Calculated properties

| Formula | Symmetry | System | Method | Remark | ΔE_sub [eV] |
|---|---|---|---|---|---|
| tetragonal Zr₂Ni₂Ag | #127 | Co substitutional on Ni, site fraction 1/12 | r2SCAN meta-GGA | - | 0.51 |
| Au2Cu3Zn3 | Pmmm | Ni substituting for Cu (next to 4 Au, 4 Cu and 4 Zn), 1 in 12 | HSE06 hybrid DFT | - | 0.17 |
| cubic silicon | #206 | Ir at a substitutional site, site fraction 1/64 | DFT (PBEsol) | doubtful | -0.50 |
| tetragonal SrZnBiF | #129 | Si substitutional on Bi, site fraction 1/8 | vdW-DF-cx | - | 0.08 |
| tetragonal LaCr₂Si₂C | #123 | Mo substitutional on Cr, site fraction 1/8 | HSE06 hybrid DFT | doubtful | -5.01 |
| L12 Ni3Ge | Pm-3m | Pb substituting for Ge, 1 in 8 | SG4 | - | 2.21 |
| Ba4In2O | P21/m | C substituting for O, 1 in 4 | DFT (PBEsol) | - | 7.40 |
| rhombohedral BaTiO3 | R3m | H substituting for O, 1 in 21 | r2SCAN meta-GGA | - | 4.37 |
| Heusler TaCo₂Al | - | Ir substitutional on Co, site fraction 1/16 | BEEF-vdW | doubtful: it includes the strain energy of another functional's geometry | -0.38 |
| tetragonal Zr₃GeO₈ | #121 | Re substitutional on Zr (4-fold site), site fraction 1/12 | DFT (PBEsol) | - | 8.44 |
| orthorhombic Ba₂Sc₂O₅ | #55 | Se substitutional on O (site 2 of 3), site fraction 1/20 | r2SCAN+D3(BJ)-ATM | - | 4.20 |
| rhombohedral rubidium chloride | #160 | S substitutional on Cl (site 2 of 2), site fraction 1/14 | MACE-MPA-0 (machine-learned potential) | - | 3.18 |
| cubic Sr₂Ca₆Ir | #225 | Cu substitutional on Ir, site fraction 1/4 | r2SCAN+SOC | doubtful: it includes the strain energy of another functional's geometry | 1.25 |
| TiCu2Al | Fm-3m | Cr substituting for Cu, 1 in 16 | DFT-LDA | doubtful: it includes the strain energy of another functional's geometry | 0.69 |
| tetragonal Hf₃GeO₈ | #121 | In substitutional on Hf (8-fold site), site fraction 1/12 | MACE-MPA-0 (machine-learned potential) | - | 7.45 |
| LaIrPtGa2 | Cmme | Ge substituting for Ga (5-fold site), 1 in 12 | DFT (PBEsol) | - | -0.30 |
| Cr3Si-type Nb₃Pt | - | Pd substitutional on Nb, site fraction 1/24 | PET-OMat-S (machine-learned potential) | - | 0.38 |
| tetragonal BaSr₄Zn | #123 | Ga substitutional on Zn, site fraction 1/4 | r2SCAN meta-GGA | doubtful | -0.56 |
| monoclinic La₃Pt₄Ga₄ | #12 | Ni substitutional on Pt (6-fold site), site fraction 1/12 | optB88-vdW | doubtful: it includes the strain energy of another functional's geometry | 1.22 |
| TaMoS3Te | P2/m | In substituting for Mo, 1 in 4 | rVV10 | - | 3.02 |
| C15 NbCr₂ | - | Cd substitutional on Nb, site fraction 1/8 | vdW-DF-cx | doubtful: it includes the strain energy of another functional's geometry | 1.12 |
| monoclinic KCNSe | #14 | Cs substitutional on K, site fraction 1/8 | DFT-LDA | doubtful: it includes the strain energy of another functional's geometry | -0.08 |
| rhombohedral Cd₃ZnS₄ | #160 | Li substitutional on Zn, site fraction 1/4 | PET-MAD-S 1.6 (machine-learned potential) | - | 0.01 |
| Cs2AgNbSe4 | Fddd | Sn substituting for Nb, 1 in 4 | PET-OMat-S (machine-learned potential) | - | 2.42 |
| tetragonal Ca₂Ni₃GaSi₄ | #115 | Sr substitutional on Ca, site fraction 1/8 | DFT (PBEsol) | - | 0.42 |
| Pd8AuSn2 | P-1 | In substituting for Sn, 1 in 6 | DFT (PBEsol) | - | 0.19 |
| orthorhombic Sn₃ZnO₄ | #38 | Sb substitutional on Zn (site 1 of 2), site fraction 1/4 | r2SCAN+rVV10 | - | 0.67 |
| rocksalt yttrium nitride | #225 | Mg substitutional on Y, site fraction 1/16 | MS-B86bl | doubtful: it includes the strain energy of another functional's geometry | 3.56 |
| monoclinic SrIrZnO₅ | #15 | Cd substitutional on Zn, site fraction 1/4 | PET-OMat-S (machine-learned potential) | - | 1.32 |
| monoclinic Cs₂In₂As₂O | #12 | Te substitutional on As, site fraction 1/8 | DFT (PBEsol) | doubtful: the k-mesh, or the interpolation on it, may be too coarse | -0.06 |
| monoclinic Ga₄Al₄As₇Sb | #8 | In substitutional on Al (site 4 of 4), site fraction 1/8 | TM | doubtful: it includes the strain energy of another functional's geometry | 0.53 |
| chalcopyrite MgSiP2 | I-42d | Ta substituting for Mg, 1 in 10 | vdW-DF-cx | doubtful: it includes the strain energy of another functional's geometry | 2.96 |